Calculated properties

r2SCAN predicts that AgCuIr4 [No. 38] has a mass per unit volume of 18.21 g/cm3, an average nearest-neighbor distance ⟨dNN⟩ of 2.627 Å, a length of lattice vector a of 4.492 Å, a lattice constant b of 8.038 Å, a c of 4.751 Å and a mean distance between the iridium site and the 12 closest atoms of 2.723 Å. mBEEF predicts that MgLa2MoO6 [R-3] has a DOS near EF (about ±0.2 eV) of 0.456 states/eV per atom, an electron spin polarization in an energy window around EF of 100 % and a largest local magnetic moment (spin contribution) of 1.631 Bohr magnetons. OFR2 gives C2CsPdRb [No. 156] a heat of formation of 0.0 eV per atom. WC predicts that AuS2V [No. 166] (at 15 gigapascals) has a calculated VBM–CBM gap of 0.0 eV.